formula, symmetry, system, theory, result
TiB2, No. 191, osmium interstitial migration, r²SCAN, "net atomic charge of Os from Bader analysis, lowest-energy state -1.23 e; local magnetic moment on Os in the most stable configuration 0 Bohr magnetons; relaxation volume Ω_rel of the lowest-energy state 26.8 Å3; shortest Os–B interatomic distance in the most stable configuration 1.96 Å; shortest Os–Ti interatomic distance in the most stable configuration 2.54 Å"
HfC, No. 225, "osmium diffusion via vacancies, Hf-site substitutional–vacancy pair, vacancy also on the Hf site", r²SCAN, net Bader charge of the Os atom in the transition state 0.55 e; μ(Os) at the transition state 0 Bohr magnetons; relaxation volume at the saddle point 0.6 Å3; d_min(Os-C) at the TS 2.08 Å